Calculated properties

PBEsol gives ordered Ta0.5Nb0.5P in P-6, no. 174 a density of states within about 0.4 eV of the Fermi level of 0.393 states/eV per atom.

PBE predicts that HfZr2CN2 in C2, no. 5 has a density of states within about 0.4 eV of the Fermi level of 0.272 states/eV per atom.

GFN1-xTB (tight binding) predicts that Ge3Si3C in Cm has a density of states within about 0.4 eV of the Fermi level of 0.096 states/eV per atom.

PBEsol gives PbGe3Se8 in Cmmm, no. 65 a density of states within about 0.4 eV of the Fermi level of 0.644 states/eV per atom.